Computed values

- alpha-Al₂O₃ [R3̄c, no. 167], defect pair of an oxygen interstitial and yttrium on the aluminum site, charge +1, spin 1/2, about C1 symmetry, nucleus: O with 1 O at 1.32 Å, 1 Al at 1.79 Å and 1 Y at 2.45 Å, part of the defect and with the most spin: DD-PBE0 on HSE06 geometries ¹⁷O isotropic hyperfine coupling constant -46.1 MHz, A_dip(¹⁷O) (A∥ = A_iso + 2A_dip) -98.4 MHz, electric quadrupole interaction constant eQV_zz/h of O-17 15.5 MHz, Voronoi atomic spin population ρ 0.533 electrons
- HfZrO4 [Pc], Ta on Hf's site, polar orthorhombic phase, Hf and Zr in alternate (001) planes, charge -1, spin 1, about C1 symmetry, nucleus: Hf with 7 O at 2.05 to 2.22 Å, 3.48 Å from the atom with the most spin: HSE (remark: hardly checked against measurements for such a metal; the isotropic part lacks core polarization) ¹⁷⁷Hf A-tensor eigenvalue of smallest magnitude 8.56 MHz, ¹⁷⁷Hf principal hyperfine coupling constant (middle by magnitude) 9.18 MHz, ¹⁷⁷Hf principal hyperfine coupling constant (largest in magnitude) 9.54 MHz
- α-quartz SiO₂, defect pair of gallium on the silicon site and gallium on the silicon site, in its lowest form at each charge: HSE (remark: the supercell may bias an open shell's anisotropy; not checked against measurements) hydrostatic strain-induced shift in formation energy for charge state q = -1 at ΔV/V = -1.5%, with EF at the valence band maximum 58 meV, hydrostatic strain-induced shift in formation energy for charge state q = -1 at ΔV/V = +1.5%, with EF at the valence band maximum -56 meV, change in defect formation energy at -2% biaxial strain in the (001) plane for charge state -1, with the Fermi level at the VBM 166 meV, change in defect formation energy at +2% biaxial strain in the (001) plane for charge state -1, with the Fermi level at the VBM -183 meV, strain-induced shift in formation energy for the lowest-energy defect orientation, uniaxial stress along [100], -1% strain, q = -1, EF = E_VBM 28 meV, strain-induced shift in formation energy for the lowest-energy defect orientation, uniaxial stress along [100], +1% strain, q = -1, EF = E_VBM -71 meV
- InGaZnO4 [P2/m], Si on Ga's site next to interstitial F, with its cations ordered, net spin 2 μB at charge +2 and 1 μB at charge +1: HISS (remark: the same atoms are lower as another defect; the pair isn't bound at some charges; from an extrapolated curve; such barriers missed their lab check, and real ones can be far lower) classical e⁻ capture barrier (CCD curve crossing, q_initial = +2) 0.62 eV